lanthanum cadmium aluminum sulfide La3CdAlS7 (space group P6_3, #173); DFT-HSE06; lattice parameter along the a axis 10.23 Å; c 6.194 Å
Ni3Si (space group I4/mmm), neutral Ni vacancy (site 3 of 3), 32-atom cell, Ni-rich; DFT-PBEsol; formation energy 1.1 eV
Cs2SiH6(110) surface (space group Fm-3m, #225), t_film = 5.9 Å; N12; EA 1.6 eV
MoIr3 (space group P63/mmc), Ni substituting for Ir, 1 in 18; r2SCAN+rVV10; DOS within ~0.4 eV of EF 0.642 states/eV per atom
Ag3Cu intermetallic (space group P4/nmm, #129), Au dopant on a Cu site, 25% Au substitution; DFT-r2SCAN; DOS within ~0.4 eV of EF 0.263 states/eV per atom
ordered ScSe0.5S0.5 (space group P6_3/mmc, #194); DFT-HSE06; DOS within ~0.4 eV of EF 0.318 states/eV per atom
LaCoNi intermetallic (space group P-6m2, #187), neutral H interstitial defect, periodic cell with 24 atoms; DFT-r2SCAN; DOS within ~0.4 eV of EF 1.002 states/eV per atom
IrNi5Cu2 intermetallic (space group Immm, #71); v2-sregTM; DOS within ~0.4 eV of EF 1.272 states/eV per atom; DOS spin polarization near EF -21.02 %; largest local magnetic moment (spin contribution) 0.324 μ_B
MgCdSeTe(11-20) surface (space group R3m, #160), t_film = 4.4 Å; HISS+SOC (remark: doubtful: it includes the strain energy of another functional's geometry); surface energy 0.3 J/m2
manganese cobalt aluminum boride Mn2CoAl2B2 (space group Cmmm, #65); DFT-HSE06; DOS within ~0.4 eV of EF 0.211 states/eV per atom; DOS spin polarization near EF 14.15 %; largest local magnetic moment (spin contribution) 0.913 μ_B
Ti3Co2Cu3 intermetallic (space group P-62m, #189), (10-10) surface, t_film = 16.8 Å; SCAN+rVV10 (remark: doubtful: it includes the strain energy of another functional's geometry); surface energy 3.0 J/m2
Hf2CSb (space group R-3m, #166), P dopant on a C site, 1 out of 7; DFT-r2SCAN; lattice parameter along the a axis 3.510 Å; c 20.33 Å; doped-site bond distance d_avg, averaged over the 6 nearest neighbours 2.530 Å; relative change in volume per atom 2.745 %
Si5C3(11-20) surface (space group P3m1, #156), t_film = 4.8 Å; MS-PBEl (remark: doubtful: it includes the strain energy of another functional's geometry); surface energy 1.5 J/m2
lanthanum platinum zinc silicide LaPt2ZnSi (space group P4/nmm, #129), (100) surface, t_film = 4.2 Å; DFT-r2SCAN; DOS within ~0.2 eV of EF 0.528 states/eV per atom
rock salt magnesium selenide (space group Fm-3m, #225); AFQMC; atomization energy per atom 3.586 eV per atom; vs lab value: MgSe (phase not stated): cohesive energy 662 kJ/mol, or 3.43 eV per atom (heats of formation)
As8Te3 (space group C2/m, #12); HSE06+D3(BJ) (remark: doubtful: the average over energy may be far from the value at the Fermi level itself, and can even change the other way); DOS within ~0.4 eV of EF 0.135 states/eV per atom